DFT results

| formula | symmetry | method | volume per atom [Å³ per atom] |
|---|---|---|---|
| Sr3Zn | P4/mmm | PET-MAD-S 1.6 (machine-learned potential) | 41.8 |